Calculated properties

Calculations on monoclinic Zr2MnSi2 in No. 12 with r²SCAN yield a mean Mn-site bond distance (CN = 4) of 2.309 Å.
Calculations on MgMn3SeSTe2 in Cm with HSE06 yield a mean Mn-site bond distance (CN = 4) of 2.664 Å.
Calculations on monoclinic V2Mn2C3 in No. 12 with r²SCAN yield a mean Mn-site bond distance (CN = 4) of 2.020 Å.
With HSE06, we obtain for HgMnSSe in Cm a mean Mn-site bond distance (CN = 4) of 2.513 Å.